DFT results

At the HSE06 ΔSCF level, a Si atom (bonded to 3 Si at 2.28 to 2.35 Å; 0.0 Å from the defect's centre; 1.2 Å into the Si from the interface) at a Si dangling bond (backed by three Si, a centre of the Pb family) (charge -1; 1.2 Å into the Si from the interface) in a stack of structural model 2 of SiO<sub>2</sub> on (001)-oriented Si (remark: atoms' shifts narrowly missed their lab check; one small model of the interface; the frozen core made Si's shifts 12% too large in test molecules) shows a core-level Si 2p binding-energy shift (relative to the same atom without the defect) of -1.52 eV.
According to r2SCAN meta-GGA, an O atom (bonded to 2 In and 2 Zn; to 2 In and 1 Zn without the defect; 3.33 Å from the defect) at interstitial H (charge -1; as a hydroxyl; nearest metals Zn at 2.2 Å, Zn at 2.4 Å, In at 2.6 Å, In at 2.6 Å and In at 2.7 Å) in amorphous In-Zn oxide (In:Zn = 1:1) (remark: not checked against measurements; a learned potential made the glass; metals trap two of the electrons, and in HSE06 such forms are almost never as stable as charge +1; includes a lasting rearrangement of the glass; without the cell's charged background, about 0.2 eV higher per unit of positive charge; with the core hole its sign may differ) has an initial-state O 1s binding-energy shift (relative to its element's mean in the defect-free film) of -0.75 eV and an initial-state O 1s binding-energy shift (relative to the same atom without the defect) of -0.22 eV.
According to r2SCAN+rVV10, the reaction O-H* + O-AlCl2* → (O)2AlCl* + HCl (later ligand exchange; following O-H* + AlCl3 → O-AlCl2* + HCl; the grafted Al is bonded to one O and one OH of the surface) on SiO<sub>2</sub>(101) surface (α-cristobalite) bearing 4.9 OH/nm² as single silanols (1.63 nm² surface cell) has a zero-point correction to the activation barrier of -0.13 eV and a zero-point correction to the reaction energy (to the separated products) of -0.15 eV.
According to HSE06 hybrid DFT, the complex formed by a vacant oxygen site and aluminum substituting for titanium in rutile TiO<sub>2</sub> (charge +2, spin 1/2, about C1 symmetry, nucleus: Ti with 6 O at 1.80 to 2.20 Å, 2.2 Å from the atom with the most spin) has a net p spin on the atom (in its PAW sphere) of -0.002 electrons and a net d spin on the atom (in its PAW sphere) of -0.010 electrons.
At the vdW-DF2 level, adsorbed GeH<sub>4</sub> on bare Mo(110) (coverage 0.89 per nm², reacted: split into GeH (on Mo) and 3 × H (on Mo), 3 Ge-H bonds opened) (remark: the same calculation in r2SCAN+rVV10 missed its lab check) shows a reactive adsorption energy from the gas (negative if exothermic) of -3.09 eV.
At the r2SCAN+rVV10 level, a free-standing (-101) slab of monoclinic (P21/c) HfO<sub>2</sub> with 7 cation layers (clean surface) (remark: not checked against measurements) shows a surface stress along the cell's 5.18 Å edge (positive if tensile) of -2.28 N/m, a surface stress perpendicular to the cell's 5.18 Å edge (positive if tensile) of 5.33 N/m and a magnitude of the shear surface stress along the cell's 5.18 Å edge of 0.14 N/m.
At the r2SCAN meta-GGA level, an O atom (neighbours Ga at 1.78 Å (which has 4 O), Zn at 1.97 Å (4 O), Zn at 1.97 Å (3 O); 2.96 Å from the defect) at an O vacancy holding two H (charge 0; as two H on metals; the missing O was bonded to 2 Ga and 1 Zn; nearest metals Zn at 1.7 Å, Ga at 2.0 Å, Ga at 2.7 Å, Zn at 2.8 Å and Zn at 3.5 Å) in low-density amorphous InGaZnO<sub>4</sub> (5.24 g/cm³) (remark: such values missed their lab check; a learned potential made the glass; includes a lasting rearrangement of the glass; the sign means little, as η is near 1) shows a quadrupole coupling C_Q of ¹⁷O of 4.60 MHz and a field-gradient asymmetry η of 0.93.
At the DFT (PBEsol) level, the RP-type layered perovskite Sr<sub>3</sub>Hf<sub>2</sub>O<sub>7</sub> (Cmc21, zero stress, ideal RP cell axes, a ≤ b) (remark: the same calculation in r2SCAN+rVV10 missed its lab check) shows a soft-mode frequency along a of 123 cm-1, a soft-mode frequency along b of 123 cm-1, a soft-mode frequency along c of 147 cm-1, a soft-mode share of the ionic permittivity along a of 0.16, a soft-mode share of the ionic permittivity along b of 0.16 and a soft-mode share of the ionic permittivity along c of 0.17.
At the DD-RSH-CAM level, calcium substituting for tungsten in 2H-WSe<sub>2</sub> (remark: a further charge may be stable) shows a highest stable charge of 0.00 e.
According to HSE06-D3//r2SCAN+rVV10, atomic F adsorbed on bare hexagonal La2O3(0001) (coverage 0.83 per nm²) (remark: not checked against measurements) has an adsorption energy (negative if bound) of -2.68 eV and an adsorption energy (against half a free F2 molecule) of -1.91 eV.
According to r2SCAN+rVV10, one Al atom on free-standing monolayer 1H-MoS2 with two S vacancies, one in each face and as close as they can be, at 4% biaxial tension (remark: this method missed its lab check) has a binding energy (at its deepest site, against the free atom, positive if bound) of 3.65 eV, an energy relative to the free atom (at the transition state for passing through) of -2.33 eV, an energy relative to bulk Al (at its deepest site) of 0.09 eV, an energy relative to bulk Al (at the transition state for passing through) of 1.41 eV, an energy relative to an adatom on the pristine sheet (at its deepest site) of -1.46 eV and an energy relative to an adatom on the pristine sheet (at the transition state for passing through) of -0.14 eV.
According to scalar-relativistic ωB97M-V, the isolated neutral S–Xe diatomic system (lowest-energy state found, with respect to the isolated atoms) (remark: not checked against measurements) has an interaction energy (0.6 Å apart) of 930.6 eV, an interaction energy (0.7 Å apart) of 563.2 eV, an interaction energy (0.8 Å apart) of 358.6 eV, an interaction energy (0.9 Å apart) of 241.2 eV, an interaction energy (1 Å apart) of 165.6 eV and an interaction energy (1.1 Å apart) of 114.3 eV.